DFT results

According to transition-state theory on r²SCAN+rVV10 (no better than guessing on published processes), the initial uptake of tricarbonyl(trimethylenemethane)ruthenium after the inhibitor CF3COOH (100 Pa; a full layer wherever it stays) on bare TiN(100) compared with a-Si3N4 terminated by 4.3 NH2 and 4.3 NH groups per nm² (under 10 Pa of precursor) (remark: this method missed its lab check on sticking probabilities; first steps on ideal surfaces, not a film's selectivity; one patch of a glass that a learned potential made; the slab has a lower form; this approach missed its lab check on selectivity; uptake on Si3N4 is rough; uptake on TiN(100) may be too low) has a log10 of the uptake rate on TiN(100) over that on Si3N4 (150 °C) of -51.2, a log10 of the uptake rate on TiN(100) over that on Si3N4 (250 °C) of -41.8 and a log10 of the uptake rate on TiN(100) over that on Si3N4 (350 °C) of -35.5.